Simulation summary

r2SCAN run on orthorhombic PtNi₂Co (space group Pmm2, #25) finished: unscreened plasma energy of free electrons = 6.14 eV, least unscreened plasma energy over polarisations = 5.71 eV, plasmonic quality −ε1/ε2 at 633 nm = 0.46, sunlight absorbed by an opaque piece = 29 %, daylight through a 10 nm film = 17 %, width of hyperbolic range = 0.00 eV
r2SCAN + spin-orbit coupling run on monoclinic Cd₂K₃SbO₆ (space group C2/m, #12) finished: valence spin splitting = 0.00 meV, valence spin splitting coefficient α = 0.00 eV Å, conduction spin splitting = 0.00 meV, conduction spin splitting coefficient α = 0.00 eV Å
r2SCAN run on orthorhombic Fe₂LaSiC (space group Cmcm, #63) finished: largest spin moment within a sphere = 2.19 μB, best other order less best altermagnet = -156 meV per magnetic atom
HSE06 run on orthorhombic Ti₂MgO₄ (space group Imma, #74) finished: sizes of the largest moments within atomic spheres (Ti) = 0.68 μB
r2SCAN run on Cs2SrCeO4 (space group P2/m) finished: nearest neighbours (Ce–O) = 2.20 Å, nearest neighbours (Sr–O) = 2.54 Å, nearest neighbours (Cs–O) = 3.01 Å
HSE06 run on TlHg6Se4Br5 (space group I4/m) finished: calculated band gap = 2.61 eV
r2SCAN+rVV10 run on trigonal CeAgRbBr₆ (space group P3̄1c, #163) finished: mean Bader charge (Rb) = 0.86 e, mean Bader charge (Ag) = 0.56 e, mean Bader charge (Ce) = 2.07 e, mean Bader charge (Br) = -0.58 e
r2SCAN+U run on monoclinic LiV₂O₅B (space group P2₁/c, #14) finished: energy of formation = -2.57 eV/atom
r2SCAN run on BaScF6 (space group R-3m) finished: resistivity times mean free path along worst axis = 291 ×10⁻¹⁶ Ω m², spin polarisation of current = -100 %
r2SCAN run on orthorhombic LaCa₂S₃ (space group Immm, #71) finished: states at the Fermi level = 0.32 per eV per atom
r2SCAN+rVV10 shifted to the HSE06 gap run on orthorhombic RbGeCl₅ (space group Imm2, #44) finished: refractive index at 589 nm (along a) = 1.71, refractive index at 589 nm (along b) = 1.64, refractive index at 589 nm (along c) = 1.66
r2SCAN+rVV10 run on monoclinic C₁₆H₁₆S₂ (space group P2₁/c, #14) finished: distance to the next valence band = 0.00 eV
r2SCAN run on orthorhombic GaZnCu₂Y (space group Imm2, #44) finished: volume = 16.8 Å³/atom
r2SCAN run on monoclinic Cu₂IrNi (space group C2/m, #12) finished: interband ε2 (0.5 eV) = 100, interband ε2 (0.75 eV) = 79, interband ε2 (1 eV) = 57, interband ε2 (1.25 eV) = 45, interband ε2 (1.5 eV) = 34, interband ε2 (2 eV) = 23
r2SCAN run on orthorhombic Ga₆Sc₅Y (space group Immm, #71) finished: absorption of a small sphere in water (400 to 700 nm) = 13 μm²/μm³, absorption of a small sphere in water (700 to 1350 nm) = 3.4 μm²/μm³
r2SCAN run on tetragonal ordered BaPd₂In₀.₅Ga₁.₅ (space group P4̄m2, #115) finished: states at the Fermi level = 0.54 per eV per atom
r2SCAN+rVV10 run on tetragonal K₂TeI₂Cl₄ (space group I4/m, #87) finished: energy of formation = -1.29 eV/atom
r2SCAN run on orthorhombic Zn₂Ag₉La₃ (space group Immm, #71) finished: states at the Fermi level = 0.54 per eV per atom
r2SCAN+rVV10 run on TlAg2TcBr8 (space group P-1) finished: calculated band gap = 0.00 eV
r2SCAN run on orthorhombic AlPtNd (space group Pnma, #62) finished: permittivity at 633 nm (ε1) = -2.4, permittivity at 633 nm (ε2) = 16
r2SCAN+rVV10 run on monoclinic C₆H₁₈F₄O₂P₂Si (space group P2₁/c, #14) finished: mean Bader basin volume (H) = 6.1 Å³, mean Bader basin volume (Si) = 2.4 Å³, mean Bader basin volume (C) = 12.8 Å³, mean Bader basin volume (P) = 4.8 Å³, mean Bader basin volume (O) = 15.1 Å³, mean Bader basin volume (F) = 14.8 Å³
r2SCAN run on orthorhombic Ni₆CrV (space group Amm2, #38) finished: electrons per atom (filled shells, V 3d) = 3.9, band centre from the Fermi level (filled shells, V 3d) = -2.61 eV, electrons per atom (filled shells, Cr 3d) = 5.1, band centre from the Fermi level (filled shells, Cr 3d) = -2.20 eV, electrons per atom (filled shells, Ni 3d) = 8.8, band centre from the Fermi level (filled shells, Ni 3d) = -2.29 eV
r2SCAN run on orthorhombic Sc₂Eu₃O₇ (space group Cmc2₁, #36) finished: volume = 13.6 Å³/atom
r2SCAN run on Y5Si4 (space group P21/c) finished: elastic constant (C46) = 3.5 GPa